At the r2SCAN+rVV10 level, a Pca2_1 HfO2 (001) slab in vacuum (6 cation layers) (c polar, 52 Å² 1×2 cell, 2 × (OH⁻ on the P+ surface, H⁺ on the P− surface), 2 Al replacing Hf in the outermost cation layer at P+, 1 oxygen vacancy per cell) (remark: not checked against measurements; includes a lasting rearrangement of the host) shows an Al solution energy referenced to α-Al2O3 and m-HfO2 of 0.262 eV per Al.